Simulation summary

crystal, system, theory, remark, initial-state O 1s binding-energy shift (relative to its element's mean in the defect-free film) [eV], initial-state O 1s binding-energy shift (relative to the same atom without the defect) [eV]
melt-quenched amorphous InGaZnO4 (quench rate 270 K/ps), "O atom (bonded to 1 In, 1 Ga and 2 Zn; 3.85 Å from the defect) at interstitial H (charge -1; as H on metal; nearest metals Ga at 1.8 Å, Zn at 1.8 Å, Zn at 2.0 Å, Ga at 2.7 Å and In at 3.5 Å)", r²SCAN, "not checked against measurements; a learned potential made the glass; usually not the lowest form at this charge; without the cell's charged background, about 0.2 eV higher per unit of positive charge; with the core hole its sign may differ", 0.20, 0.16